1. Ti₂VB₄C [R3̄m]: r2SCAN ρ 4.85 g cm⁻³, cohesive energy 6.74 eV per atom, density of states at the Fermi level 0.291 per eV per atom